With r²SCAN, we obtain for interstitial hydrogen near the interface between amorphous ZrO2 and the underlying amorphous Al2O3 (4.7 Å from interface 2 in a-Al2O3, bonded to 1 O for q = +1 and to 2 Al for q = -1) (remark: one site in one model; a metastable level in HSE06; the same calculation in HSE06 missed its lab check) a (0/-1) charge transition level above the a-ZrO2 VBM of 1.62 eV.

Calculations on missing O atom near the interface of amorphous ZrO2 with amorphous SiO2 (d = 0.6 Å from interface 2 into a-ZrO2, first shell 1 Si / 2 Zr) with HISS (remark: one site in one model; the glass itself may hold the carrier; includes a wider rearrangement of the stack; not converged with the cell's size; the same calculation in HSE06 missed its lab check) yield a (0/-1) charge transition level above the a-ZrO2 VBM of 5.41 eV and a (-1/-2) charge transition level above the a-ZrO2 VBM of 5.71 eV.